Compound & Space group & Case & Functional & Remark & Formation enthalpy [eV] \\
\hline
cubic tungsten trioxide & - & neutral interstitial Li, 32-atom cell, W-rich & vdW-DF-C09 & doubtful: it includes the strain energy of another functional's geometry & -3.5 \\
rhombohedral ordered Sn$_{1.5}$Ge$_{1.5}$N$_{4}$ & R$\bar{3}$m, no. 166 & neutral Ge on the Sn site, 28-atom cell, from the pure elements & revPBE & doubtful: it includes the strain energy of another functional's geometry & -1.1 \\
cubic double perovskite barium zinc tungstate & - & neutral Zn on the W site, 40-atom cell, from the pure elements & DFT-PBEsol & - & 10.4 \\
orthorhombic ordered Si$_{0.5}$Ge$_{0.5}$ & Pmma, no. 51 & neutral Ge monovacancy, 32-atom cell, Ge-rich & DFT-PBE & doubtful: it includes the strain energy of another functional's geometry & 2.7 \\
Ga2PSb & P-4m2 & neutral Ga-on-P antisite, 32-atom cell, from the pure elements & PET-OMat-S (machine-learned potential) & - & 1.4 \\
trigonal ordered MoS$_{1.5}$Te$_{0.5}$ & P3m1, no. 156 & neutral interstitial O, 24-atom cell, from the pure elements & DFT-r2SCAN & doubtful: it includes the strain energy of another functional's geometry & 1.2 \\
trigonal W$_{3}$MoSSe$_{7}$ & P3m1, no. 156 & neutral W monovacancy (site 3 of 3), 36-atom cell, from the pure elements & PBE+D3(BJ) & - & 5.2 \\
tetragonal AuTl$_{2}$ & I4/mcm, no. 140 & neutral Au monovacancy, 24-atom cell, Tl-rich & PET-OMAD-S (machine-learned potential) & - & 0.2 \\
monoclinic Y$_{2}$TaNbO$_{8}$ & C2, no. 5 & neutral Y monovacancy (site 2 of 2), 24-atom cell, from the pure elements & DFT-r2SCAN & - & 15.9 \\
monoclinic ordered Zr$_{0.4}$Ti$_{0.6}$N & C2/m, no. 12 & neutral Zr monovacancy, 30-atom cell, from the pure elements & DFT-r2SCAN & - & 2.5 \\
monoclinic silicon carbide (SiC) & Cm, no. 8 & neutral C monovacancy (next to 3 C), 30-atom cell, Si-rich & DFT-PBE & - & 1.3 \\
rhombohedral ordered Al$_{0.5}$Ga$_{0.5}$N & R$\bar{3}$m, no. 166 & neutral N monovacancy, 28-atom cell, from the pure elements & r2SCAN+rVV10 & doubtful: it includes the strain energy of another functional's geometry & 5.0 \\
rhombohedral PbSnSeTe & R3m, no. 160 & neutral Te monovacancy, 28-atom cell, from the pure elements & DFT-PBEsol & - & 1.7 \\
trigonal In$_{3}$P$_{2}$As & P3m1, no. 156 & neutral In on the P site (site 2 of 2), 24-atom cell, from the pure elements & DFT (LDA) & doubtful & 2.0 \\
orthorhombic FeNiB$_{2}$ & Pmn2$_{1}$, no. 31 & neutral Fe monovacancy, 32-atom cell, from the pure elements & DFT-r2SCAN & doubtful: it includes the strain energy of another functional's geometry & 1.2 \\
hexagonal ordered Ge$_{1.5}$Si$_{1.5}$N$_{4}$ & P$\bar{6}$, no. 174 & neutral N on the Si site, 28-atom cell, from the pure elements & DFT-PBE & - & 9.8 \\